Calculated properties

Task: estimate the r²SCAN result for a zinc-for-lithium substitution in LiFeCl4 (I-4, #82) (1 in 5).
Answer: unit-cell parameter a 5.492 angstrom, unit-cell edge length c 10.43 angstrom, mean distance between the dopant and its 4 nearest neighbours 2.281 angstrom and relative variation of the volume per atom -0.649 %

Q: What does GGA-PBEsol give for the (110) surface of Ba2CuZn (Amm2) (9.8 Å film)?
A: The DOS within ~0.2 eV of EF is 0.928 states/eV per atom.

Task: estimate the PET-OMat-S+D3(BJ) (machine-learned potential) result for Br substituting for S in KLiS (P63/mmc) (1 in 8).
Answer: substitution energy E_sub 0.57 eV

Task: estimate the GGA-PBEsol result for the (100) Ni4Zn3Ge surface (I4/mmm, #139) (9.6 Å film).
Answer: calculated band gap 0.00 eV

Q: What does SCAN+rVV10 give for TaPt (P4/nmm, #129) (remark: doubtful: it includes the strain energy of another functional's geometry)?
A: The ΔEf is -0.75 eV/atom.

Q: What does HSE06 give for the (11-20) Pd3Au2In2Sn surface (R3m, #160) (11.1 Å film)?
A: The calculated band gap is 0.00 eV.

Q: What does GGA-PBEsol give for a neutral Al vacancy in Sc3AlN2 (P63/mmc) (48-atom cell, from the pure elements)?
A: The E_f is 2.12 eV.

Q: What does HISS give for In4P2AsSb (Pmm2)?
A: The calculated maximum gap around the Fermi energy is 0.760 eV and the calculated HOMO-LUMO energy gap ΔEHL is 0.760 eV.

Task: estimate the GGA-PBEsol result for an arsenic-for-tin substitution in rutile SnO2 (1 in 8).
Answer: substitution energy E_sub 2.48 eV

Task: estimate the GGA-PBEsol result for a neutral Ru-on-Ni antisite in BaNiRuGe2 (I-4m2) (25-atom cell, from the pure elements).
Answer: E_f 0.21 eV

Q: What does GGA-PBEsol give for the (010) Zn5SeTe4 surface (Cm, #8) (4.2 Å film)?
A: The calculated minimum direct energy gap is 2.419 eV.

Task: estimate the GGA-PBEsol result for a neutral Cu vacancy in Ba2AuCu (Pmc21) (32-atom cell).
Answer: DOS within ~0.4 eV of EF 0.692 states/eV per atom

Q: What does PET-MAD-S 1.6 (machine-learned potential) give for Y2CuAs2 (P6_3/mmc, #194)?
A: The arithmetic mean of the Voigt and Reuss shear moduli is 49.51 GPa, the isotropic Young's modulus in the Voigt–Reuss–Hill (VRH) scheme is 123.7 GPa, the C11 is 154.6 GPa, the C12 is 56.19 GPa, the C13 is 52.79 GPa and the C33 is 114.8 GPa.

Q: What does TASK give for a phosphorus-for-oxygen substitution (site 4 of 4) in barytocalcite BaCaC2O6 (1 in 24)?
A: The calculated maximum gap around the Fermi energy is 2.821 eV and the calculated HOMO-LUMO energy gap ΔEHL is 1.718 eV.

Task: estimate the HISS result for a neutral Pt vacancy (site 2 of 4) in Sc2TiPt9 (P4/mmm) (24-atom cell).
Answer: DOS within ~0.4 eV of EF 0.374 states/eV per atom

Task: estimate the GGA-PBEsol result for the (001) PtSTe surface (P2_1/m, #11) (13.4 Å film).
Answer: DOS within ~0.2 eV of EF 0.300 states/eV per atom

Task: estimate the PBEsol+U result for Li3CuCl4 (R3m, #160).
Answer: calculated maximum gap around the Fermi energy 3.184 eV and calculated HOMO-LUMO energy gap ΔEHL 3.184 eV

Q: What does HISS give for V6WGe (Pm-3)?
A: The DOS within ~0.4 eV of EF is 0.523 states/eV per atom.

Task: estimate the SOGGA11 result for Ga6PSb5 (Pmm2, #25).
Answer: calculated HOMO-LUMO energy gap ΔEHL 0.024 eV

Task: estimate the GGA-PBEsol result for TaFeAs (Pnma, #62).
Answer: DOS within ~0.4 eV of EF 0.548 states/eV per atom

Task: estimate the DD-PBE0 result for a cesium-for-rubidium substitution (site 2 of 2) in Rb2ThSnS4 (P2/m, #10) (1 in 8).
Answer: calculated maximum gap around the Fermi energy 2.327 eV and calculated HOMO-LUMO energy gap ΔEHL 2.327 eV

Task: estimate the HSE06 result for Fe2Si7GeAs3P5 (P1, #1).
Answer: strong-absorption onset (α = 10 μm⁻¹) 2.619 eV, R at 589 nm 38.50 %, refractive index at 589 nm 4.270, extinction coefficient κ (λ = 589 nm) 0.010, refractive index at 193 nm 2.167 and extinction coefficient κ (λ = 193 nm) 3.396

Q: What does LDA give for a neutral W-on-Li antisite in Li2WF6 (P-31m) (27-atom cell, from the pure elements)?
A: The E_f is 9.06 eV.

Task: estimate the GGA-PBEsol result for MgCdZnSeS2 (C2, #5).
Answer: hole conductivity effective mass (directional harmonic mean) 0.411 m₀, arithmetic mean of the Voigt and Reuss shear moduli 20.19 GPa, isotropic Young's modulus in the Voigt–Reuss–Hill (VRH) scheme 54.59 GPa, highest Gamma-point phonon wavenumber of the calculated cell 355.8 cm⁻¹, energy of mixing ΔE_mix (reference states: MgCdZnS3 and MgCdZnSe3, both in space group Imm2) 0.856 meV per atom and VRH Poisson's ratio 0.352